DFT results

Compound  Symmetry  System  Functional  Result
tetragonal Zn2CoTi3  No. 123  -  PBEsol  density of states N(E) averaged over approximately E_F ± 0.4 eV 0.952 states/eV per atom
trigonal Ti2NbCr3N6  No. 156  Vac_N⁰ (site 6 of 6), 48-site supercell  PBEsol  density of states N(E) averaged over approximately E_F ± 0.4 eV 0.525 states/eV per atom; degree of spin polarisation around E_F 26.04 %; total spin magnetic moment of the cell 27.06 μB; largest local spin magnetic moment μ_spin 2.122 μB
cubic FeMg6O8  No. 225  N_O (5-fold site), 1 in every 16 substituted  r²SCAN  density of states N(E) averaged over approximately E_F ± 0.4 eV 0.055 states/eV per atom; degree of spin polarisation around E_F 63.38 %; total spin magnetic moment of the cell 7 μB; largest local spin magnetic moment μ_spin 3.274 μB
La2Rh4Ge3Si  P-4m2  neutral La vacancy, 30-atom cell  SOGGA  density of states N(E) averaged over approximately E_F ± 0.4 eV 0.590 states/eV per atom
B2 PdAl  Pm-3m  Na substituting for Pd, 1 in 16  MS-PBEl  density of states N(E) averaged over approximately E_F ± 0.4 eV 0.324 states/eV per atom
orthorhombic Ni3Pt4Co3Fe6  No. 65  -  LDA  density of states N(E) averaged over approximately E_F ± 0.4 eV 0.966 states/eV per atom; degree of spin polarisation around E_F -43.56 %; largest local spin magnetic moment μ_spin 2.774 μB
trigonal Cu4NaSe2S2  No. 156  -  r²SCAN  density of states N(E) averaged over approximately E_F ± 0.4 eV 0.276 states/eV per atom
Ag2CuSbS4  I-42m  As substituting for S, 1 in 16  r²SCAN  density of states N(E) averaged over approximately E_F ± 0.4 eV 0.223 states/eV per atom
tetragonal NiPt3Ca2Si4  No. 115  Ni_Si⁰ (site 1 of 3), 30-site supercell  r²SCAN  density of states N(E) averaged over approximately E_F ± 0.4 eV 0.526 states/eV per atom
Ta4Al5  I4/mmm  neutral Al vacancy (next to 8 Al and 4 Ta), 27-atom cell  r²SCAN  density of states N(E) averaged over approximately E_F ± 0.4 eV 0.389 states/eV per atom
hexagonal Mo3VN4  No. 187  H_i⁰, 32-site supercell  LDA  density of states N(E) averaged over approximately E_F ± 0.4 eV 0.391 states/eV per atom
rhombohedral Co2IrSc4  No. 166  Ir_Sc⁰ (11-fold site), 28-site supercell  TM  density of states N(E) averaged over approximately E_F ± 0.4 eV 0.661 states/eV per atom